zinc-blende Si$_{0.5}$Ge$_{0.5}$ [F-43m], point defect Si$_\text{i}$, an ordered alloy, charge 0 | r2SCAN meta-GGA (remark: such values missed their lab check; one k-point can split like atoms by about 0.3 eV) | initial-state ΔBE(Ge 2p) vs. defect-free crystal (single atom at r = 1.4 Å from defect center): 0.11 eV | initial-state ΔBE(Ge 2p) vs. defect-free crystal (single atom at r = 2.8 Å from defect center): 0.37 eV | average change in germanium 2p binding energy from its perfect-crystal value for 2 atoms 3.1 Å from the defect center (initial-state approximation): -0.15 eV | initial-state ΔBE(Ge 2p) vs. defect-free crystal (single atom at r = 4.2 Å from defect center): 0.05 eV | initial-state ΔBE(Ge 2p) vs. defect-free crystal (single atom at r = 4.3 Å from defect center): 0.02 eV | initial-state ΔBE(Ge 2p) vs. defect-free crystal (single atom at r = 4.7 Å from defect center): 0.05 eV